DFT results

## ZnBe4Te4S [R3m], temperature: 300
r²SCAN results
r2SCAN Boltzmann-transport lattice thermal conductivity κl along the best-conducting direction at 300 K: 33.16 W/(m K)
direction-averaged phonon thermal conductivity of the isotopically pure crystal at 300 K from the Boltzmann transport equation with r2SCAN: 33.38 W/(m K)
four-phonon scattering rate of heat-carrying phonons normalized to their total rate at 300 K (Boltzmann equation, r2SCAN functional): 8.0 %
phonon MFP at 50% of cumulative κL at 300 K from the Boltzmann transport equation with r2SCAN: 148.5 nm
lattice thermal conductivity along the a axis at 300 K from the Boltzmann transport equation with r2SCAN: 33.16 W/(m K)
κph(300 K) parallel to b from the Peierls–Boltzmann equation at the r²SCAN level: 33.16 W/(m K)

## CsScP2Se6 [P213]
r²SCAN+rVV10 results
bulk modulus K: 25 GPa

## BeO3Zr [R-3c, rhombohedral]
HSE results
calculated E_gap: 5.78 eV

## Sn2O3 [R-3]
HSEsol results
formation energy: -1.53 eV/atom

## Sb4As2Te3 [P-3m1]
r²SCAN+D4 results
bulk modulus K: 39 GPa

## CaDy14S24Sn [R3, rhombohedral]
r²SCAN results
remark: 4f moments left out
total magnetic moment per atom: 0.00 μ_B/atom

## O4TmY [Cm, monoclinic], temperature: 300
Boltzmann equation in r²SCAN results
r2SCAN direction-averaged lattice thermal conductivity κL at 300 K: 15.5 W/(m K)
300 K lattice thermal conductivity (LTC) in the lowest-κ direction from r2SCAN Boltzmann transport calculations: 12.78 W/(m K)
anisotropy factor κ_lat(max)/κ_lat(min) at T = 300 K from the BTE with the r2SCAN meta-GGA: 1.36
mean fractional phonon linewidth at T = 300 K from r²SCAN Boltzmann transport calculations: 1.26 %
r2SCAN BTE coherent share of κ_lat at 300 K: 1.02 %

## NiAs2O6 [P-31m]
r²SCAN+U results
V/N: 9.8 A^3/atom